DFT-PBE predicts that an Al substitutional on Co (Al_Co) (site 2 of 3) in FeCo5 in P-6m2 (20% Al-doped) has a density of states N(E) averaged over approximately E_F ± 0.4 eV of 1.073 states/eV per atom, a spin polarization near E_F of -27.47 %, a net spin magnetization integrated over the cell of 7.444 Bohr magnetons and a maximum atom-resolved spin moment of 2.331 Bohr magnetons.